When NaMo2O2(PO4)(P2O7) [P-1] is calculated with r²SCAN+U, the formation energy is -2.31 eV per atom. We ran DFT (r2SCAN) on KCuCo2Se3 [Fmmm] and found that its formation energy is -0.52 eV per atom. We ran DFT (PBE) on ThPt3 [Pm-3m] and found that its formation energy is -1.07 eV per atom. When NiBeP [Pnma] is calculated with DFT (PBE), the formation energy is -0.35 eV per atom. When Mg5V3O8 [P2] is calculated with r²SCAN+U, the formation energy is -2.70 eV per atom. When K3Tl7Cl10 [Cm] is calculated with r²SCAN+rVV10, the formation energy is -1.46 eV per atom. We ran hybrid DFT (HSE06) on CsLiHfF6 [P312] and found that its formation energy is -3.58 eV per atom. When YNiIn2 [Cmcm] is calculated with DFT (PBE), the formation energy is -0.46 eV per atom. We ran DFT (r2SCAN) on NaPaF6 [Fm-3m] and found that its formation energy is -3.81 eV per atom. When P2S8 [C2221] is calculated with r²SCAN+D4, the formation energy is -0.06 eV per atom. We ran r²SCAN+rVV10 on Na2CdSnSe4 [Pmn21] and found that its formation energy is -0.84 eV per atom. When Cr4CoGaGe2 [I4/mcm] is calculated with DFT (r2SCAN), the formation energy is -0.07 eV per atom.